{"formula": "reaction Sc(C2H5)Cp2* → Sc(C2H4)Cp2* + H* on Al/Sc-terminated Al3Sc(111)", "xc": "harmonic transition-state theory on r2SCAN+rVV10//rev-vdW-DF2", "remark": "the same calculation in rev-vdW-DF2 missed its lab check on barriers", "log10 of the forward rate constant in s⁻¹ (200 °C)": 5.3, "log10 of the forward rate constant in s⁻¹ (300 °C)": 6.9, "log10 of the forward rate constant in s⁻¹ (400 °C)": 8.0, "log10 of the backward rate constant in s⁻¹ (300 °C, per site at unit coverages)": 4.0}